the gas-phase reaction BiMe2(OEt) → BiMe2 + OEt by r²SCAN-D4//PBE0-D3(BJ) (remark: not checked against measurements) => bond dissociation enthalpy at 298 K 233.4 kJ/mol
gas-phase reaction La(OiPr)3 → La(OiPr)2 + OiPr by PBE0-D3(BJ) (remark: not checked against measurements) => bond dissociation enthalpy at 298 K 434.3 kJ/mol, molar reaction entropy Δ_rS_m at 298 K and 1 bar 173 J/(mol K)
gas-phase reaction AgCl(thf) → AgCl + THF, thf: tetrahydrofuran by ωB97M(2)//PBE0-D3(BJ) (remark: not checked against measurements) => bond dissociation enthalpy at 298 K 99.4 kJ/mol
the gas-phase reaction SiF → Si + F by CCSD(T)//PBE0-D3(BJ) => bond dissociation enthalpy at 298 K 580.4 kJ/mol
the gas-phase reaction InMe3(SMe2) → InMe3 + Me2S by CCSD(T)//PBE0-D3(BJ) => bond dissociation enthalpy at 298 K 55.4 kJ/mol
the gas-phase reaction Ge(NEt2)4 → Ge(NEt2)3 + NEt2 by r²SCAN-D4//PBE0-D3(BJ) (remark: not checked against measurements) => bond dissociation enthalpy at 298 K 259.6 kJ/mol
gas-phase reaction NiCl2(cod) → NiCl2 + cod, cod: 1,5-cyclooctadiene by r²SCAN-D4//PBE0-D3(BJ) (remark: not checked against measurements; a ground state's spin is unsure) => bond dissociation enthalpy at 298 K 131.7 kJ/mol
gas-phase reaction Ta(SiH3)F4 → Ta(SiH3)F3 + F by PBE0-D3(BJ) => bond dissociation enthalpy at 298 K 564.1 kJ/mol, molar reaction entropy Δ_rS_m at 298 K and 1 bar 157 J/(mol K)